{"formula": "CoPt", "case": "slab cut parallel to the (10-10) plane, ~9 Å thick", "xc": "hybrid DFT (HSE06)", "computed VBM–CBM gap [eV]": 0.00}